Computed values

Compound & Space group & Functional & Mean phonon Γ/ω at 300 K (r2SCAN BTE) [%] \\
\hline
lanthanum silver oxysulfide (LaAgOS) & P4/nmm & Boltzmann equation in r²SCAN & 13.52 \\